Simulation summary

GaInBAs₃ in No. 156 by SevenNet-0 (machine-learned potential) (remark: without LO-TO splitting) => highest zone-center phonon 457 cm-1
Mo₂WTaS₈ in No. 44, ε_biax = +3.6% in the (010) plane by r2SCAN+D3(BJ) => longest distance from Ta to its first shell of neighbours 2.481 Å, strain normal to the (010) plane -1.030 %